Simulation summary

r²SCAN predicts that the (110) facet of tetragonal Al1 Co2 Sb1 Ta2 [#122] (outermost layer Al1 Co2 Sb1 Ta2, subsurface Al1 Co2 Sb1 Ta2, from the bulk band edges) has an ionization potential (IP) of 4.77 eV.

HSE06 gives the (010) surface of Sr3MoO6 [P21/c] (ending in O over O and SrO, from the bulk band edges) an ionization potential (IP) of 6.73 eV.

r²SCAN predicts that the (100) facet of orthorhombic Ag3 P1 S4 [#31] (outermost layer AgS, subsurface AgPS2, from the bulk band edges) has an ionization potential (IP) of 5.60 eV.

HSE06 gives the (111) facet of α-RuP4 [#14] (outermost layer P, subsurface 2 P, P and 2 Ru, from the bulk band edges) an ionization potential (IP) of 5.55 eV.

HSE06 predicts that the (210) surface of Ca3SiO [Pm-3m] (ending in half a plane of CaSi over Ca2O, from the bulk band edges) has an ionization potential (IP) of 2.81 eV.

HSE06 predicts that the (110) facet of orthorhombic As1 Be1 P1 Si1 [#24] (outermost layer BeSiAs2, subsurface BeSiP2, from the bulk band edges) has an ionization potential (IP) of 5.75 eV.

r²SCAN predicts that the (010) facet of β-Cu3V2O8 (outermost layer O (out of CuO), subsurface Cu (out of CuO), O, V, CuO4, V, O and CuO, from the bulk band edges) has an ionization potential (IP) of 6.43 eV.

HSE06 predicts that the (110) facet of hocartite (Ag2FeSnS4) (outermost layer Ag2S2, subsurface FeSnS2, from the bulk band edges) has an ionization potential (IP) of 6.76 eV.